Computed values

TASK run on Si vacancy with 2 N in place of 2 C beside it near the interface of SiO2 on the polar faces of 4H-SiC, 3.2 Å from the SiO₂/4H-SiC(0001) Si-face interface (interface 1), on the 4H-SiC side (remark: one site in one model; the same calculation in HSE06 missed its lab check) finished: transition level above valence band of 4H-SiC (-1/-2) = 1.83 eV